Computed values

According to PBEsol ΔSCF on r2SCAN+rVV10 geometries, a Br atom (bonded to 2 Ru of the surface) of adsorbed atomic Br on bare, unpassivated (110) RuAl (adsorption density 1.00 nm⁻²) (remark: its lab check passed, but had no case like this) has a core-level Br 3d5/2 binding energy (from the Fermi level, calibrated to one measured line) of 68.98 eV.

At the r2SCAN level, the Hᵢ-Nb_Hf complex in monoclinic HfO₂ (charge 0, C1 symmetry, atom: the defect's H, with 1 Nb, 2 O and 1 Hf as neighbours) shows an on-site force constant (stiffest axis, with all other atoms held) of 13.8 eV/Å², an on-site force constant (middle axis, with all other atoms held) of 5.45 eV/Å², an on-site force constant (softest axis, with all other atoms held) of 3.41 eV/Å² and a harmonic zero-point energy with H less that with D of 74 meV.

According to rev-vdW-DF2, an ordered monolayer of the thiol C11H22S (R-SH → RS* + ½ H2, R = undec-10-enyl) on clean Mo(110) (4.09 × 10¹⁴ molecules/cm², 2 per cell) (remark: not checked against measurements) has a reaction energy per molecule (from the uncoated surface and the gas, negative if favourable) of -3.33 eV, a reaction energy per area (from the uncoated surface and the gas, negative if favourable) of -13.6 eV/nm² and a work function of the uncoated surface of 4.83 eV.

According to unimolecular rate theory on ωB97M(2)//PBE0-D3(BJ), gaseous CH3CCH (10 Pa in 100 Pa N₂) (remark: the same calculation in ωB97M-V missed its lab check on main-group rates; faster routes may be missing) has a log10 of an upper bound on the total one-step unimolecular decomposition rate in s⁻¹ (100 °C) of -37.2, a log10 of an upper bound on the total one-step unimolecular decomposition rate in s⁻¹ (200 °C) of -25.9, a log10 of an upper bound on the total one-step unimolecular decomposition rate in s⁻¹ (300 °C) of -18.6 and a log10 of an upper bound on the total one-step unimolecular decomposition rate in s⁻¹ (400 °C) of -13.6.

According to HSE06 (relaxed in HSE06), O-site vacancy in amorphous quaternary In–Ga–Zn–O, In:Ga:Zn = 1:3:6 (sample #5, 154 atoms) (remark: a learned potential made the glass; not checked against measurements; the RPA puts such levels lower in energy) has a transition level below conduction band (+2/0, between each charge's most stable site) of 0.05 eV.

According to rev-vdW-DF2, CH₂CHCHCH₂O* + O* -> CH₂CHCCH₂O* + OH* on Ru (101̄1) (remark: this method missed its lab check) has an activation barrier from the separately adsorbed reactants of 1.20 eV.

At the DD-r2SCAN + one-dimensional multiphonon theory with HSE06 coupling level, Pt_Si in 4H-SiC (at the h site of Si, total magnetic moment 2 μ_B for q = 0 and 3 μ_B for q = -1) (remark: the spin is unsure; other routes probably dominate; such values missed their lab check badly, and real capture can be far faster) shows a direct multiphonon capture cross-section at 300 K (electron capture at charge 0) of 1.3e-22 cm².

At the r2SCAN+rVV10 level, the reaction O-H* + HfCp(NMe2)3 → O-Hf(C5H5)(NMe2)2* + HNMe2 (HfCp(NMe2)3 = (cyclopentadienyl)tris(dimethylamido)hafnium) at a full inhibitor layer of butyltrihydroxysilane (bound by Si(nBu)(OH)3 + H* → SiC4H11O2* + H2O; 2.8 per nm²) on amorphous SiO₂ with 4.1 OH/nm² (1.45 nm² of surface per supercell) (remark: not checked against measurements; one patch of a glass that a learned potential made; the slab has a lower form) shows a reaction energy (from the separated reactants to the adsorbed products) of 0.05 eV.